DFT results

| crystal | symmetry | method | mean bond length between the Pd site and its 6 nearest neighbours [Å] |
|---|---|---|---|
| PdNi3Si4 | Pm | DFT (PBE) | 2.477 |